First-principles data

Task: estimate the DFT-HSE06 result for orthorhombic MnFeGe (Pmmn) ((001) in-plane biaxial strain of +0.8%).
Answer: mean density of states in a window of roughly ±0.2 eV centred on EF 0.383 states/eV per atom, spin polarization near EF -13.33 % and maximum site-projected spin moment 3.625 μ_B